Simulation summary

At the GGA-PBE level, triclinic Li4TeO5 in No. 2 shows a mean electron mass of 0.65 m_e.
According to GGA-PBEsol, rhombohedral sodium gold bromide NaAuBr2 in No. 166 (2 GPa) has a mean electron mass of 0.23 m_e.
At the GLLB-SC level, trigonal ordered W0.5Mo0.5Te2 in No. 164 (under biaxial strain of +1.6% in the (0001) plane) shows a mean electron mass of 0.76 m_e.
According to PBE+D3, rhombohedral ordered MgSn0.5Ge0.5O3 in No. 146 has a mean electron mass of 0.31 m_e.
At the rev-vdW-DF2 level, SnPtS4 in P-3m1 shows a mean electron mass of 0.41 m_e.
According to LDA, rhombohedral lithium copper chloride LiCuCl2 in No. 166 (3 GPa) has a mean electron mass of 0.37 m_e.
At the PBEsol+U level, hexagonal LuZn3PAs2 in No. 187 shows a mean electron mass of 0.10 m_e.
At the GGA-PBEsol level, monoclinic WO3 in No. 14 (under biaxial strain of +0.8% in the (001) plane) (remark: doubtful) shows a mean electron mass of 0.37 m_e. Experimentally, unstrained WO3 (P21/c) has an electron mass of 0.9 m_e (298 K, approximate value).
At the GGA-PBEsol level, orthorhombic LaSO in No. 64 (+1.5% [100] uniaxial strain, lateral dimensions fixed) shows a mean electron mass of 0.64 m_e.
According to LDA, trigonal potassium thallium chloride KTlCl2 in No. 164 has a mean electron mass of 0.40 m_e.
At the optB88-vdW level, trigonal TiSiC2 in No. 156 (remark: doubtful) shows a mean electron mass of 0.97 m_e.
According to GLLB-SC, CdPbO2 in P4mm has a mean electron mass of 0.54 m_e.